1. layered perovskite Sr₃Ti₂O₇ (Ruddlesden-Popper) with 2 La and 2 Na in place of Sr for every 2 formula units, lowest arrangement found, stress-free, space group Cc, the ideal Ruddlesden-Popper cell's axes a ≤ b, single domain at 0 K and fixed strain: r2SCAN+rVV10 with PBEsol's Born charges and ε∞ (remark: this method missed its lab check; the cell is polar, so this may be a frozen ferroelectric's response) mean static dielectric constant ε0 53.0, εs along a 71.0, b-axis static k value 71.1, static permittivity parallel to the c axis 17.0